Task: estimate the r²SCAN result for gamma-zirconium monohydride (remark: without LO-TO splitting).
Answer: highest Γ-point phonon frequency 1317 cm⁻¹